First-principles data

- half-Heusler GePtTi, +2.4% biaxial strain in the (110) plane, other dimensions held: HSE06 hybrid DFT computed E_g^dir 2.358 eV, harmonic average of the effective mass of holes over crystal directions 0.590 m₀, ΔE vs. the undeformed cell 23.58 meV atom⁻¹, average in-plane normal stress (+ tensile, − compressive) 8.551 GPa